Computed values

Q: What does PBE0-D3(BJ) give for gaseous cyclo[C(CHCH3)CHCHCHCH]?
A: The shortest C-H distance is 1.080 Å, the longest C-H distance is 1.09 Å, the shortest C-C distance is 1.340 Å and the longest C-C distance is 1.48 Å.

Q: What does PBEsol on rescaled r2SCAN geometries give for H trapped at a vacancy of Ti in Ti2N in P42/mnm (H neighboring 3 Ti and 1 N, vacancy creation included, reference states: H2(g) for added H, elemental titanium for removed Ti) (remark: not checked against measurements)?
A: The solution energy (without zero-point energy) is 3.09 eV and the solution energy (with zero-point energy from r2SCAN) is 3.14 eV.

Q: What does transition-state theory on rev-vdW-DF2//r2SCAN+rVV10 give for the reaction CoCp2 → C10H9Co* + H* (by C-H scission; CoCp2 = bis(cyclopentadienyl)cobalt) at a full inhibitor layer of butanethiol (bound by BuSH → C4H9S* + ½ H2; 6.1 per nm²), less one molecule per cell, on clean Cu(111) surface (in-plane cell area 1.48 nm², pressure of the gas 10 Pa) (remark: not checked against measurements; assumes that the H is carried off; with estimated vibrations)?
A: The log10 of the net rate per site in s⁻¹, ignoring competing reactions (150 °C) is -22.1, the log10 of the net rate per site in s⁻¹, ignoring competing reactions (250 °C) is -18.2 and the log10 of the net rate per site in s⁻¹, ignoring competing reactions (350 °C) is -15.4.

Task: estimate the r2SCAN on r2SCAN+rVV10 geometries result for a surface Si atom (bonded to 3 N, and to F of the adsorbate; 1.3 Å below the adsorbate-free surface's top heavy atom) beside reacted MoF6 (split into F5Mo (on N) and F (on Si)) on a-Si3N4 with 4.3 NH2/nm² and 4.3 NH/nm² (at a coverage of 0.86/nm²) (remark: one small patch, and a learned potential made the glass; the surface is metastable, as it has a lower form; other products may be lower).
Answer: Bader charge of Si (ground state) 3.13 e and Bader charge of Si (with the core hole, counting its charge) 3.19 e

Task: estimate the a collision-limit estimate on r2SCAN-D4//PBE0-D3(BJ) result for the gas-phase reaction ZrBr(OMe)3 → Zr(OMe)3 + Br (remark: not checked against measurements).
Answer: log10 of an upper bound on the high-pressure rate constant in s⁻¹ (200 °C) -30.4, log10 of an upper bound on the high-pressure rate constant in s⁻¹ (300 °C) -22.0 and log10 of an upper bound on the high-pressure rate constant in s⁻¹ (400 °C) -16.1

Q: What does B2GP-PLYP-D3(BJ)//ωB97X-D3(BJ) give for the Br-loss channel forming WCl2⁻ in DEA to gaseous WCl2Br (remark: not checked against measurements; includes a large, rough spin-orbit shift; a ground state's spin is unsure)?
A: The thermochemical threshold energy at 0 K is 1.89 eV.

Q: What does HSE06 give for an oxygen-site vacancy (V_O) in monoclinic ZrO2 in P21/c (O site surrounded by 3 Zr atoms averaging 2.09 Å away, m_tot(q = +2) = 0 μB, m_tot(q = +1) = 1 μB) (remark: such energies were too low in their lab check)?
A: The vertical emission energy if radiative (electron capture at charge +2) is 0.49 eV and the vertical photoionization energy (electron release from charge +1) is 2.74 eV.

Q: What does transition-state theory on rev-vdW-DF2//r2SCAN+rVV10 give for the reaction OH* + Hacac → acac* + H2O (Hacac = acetylacetone (enol)) on model Ru native oxide: disordered RuO2 overlayer on Ru(0001), 3.8 OH per nm² (in-plane cell area 1.57 nm², pressure of the gas 10 Pa) (remark: this method missed its lab check on sticking probabilities; an unconfirmed saddle; its electronic state is in doubt; one patch of a glass that a learned potential made; with estimated vibrations)?
A: The Arrhenius activation energy of the reaction from the adsorbed state (250 °C) is 0.66 eV, the log10 of the rate constant of the reaction from the adsorbed state in s⁻¹ (250 °C) is 6.7, the log10 of the reverse rate constant in s⁻¹ (250 °C) is 12.7 and the log10 of the reaction probability per collision (250 °C) is -3.9.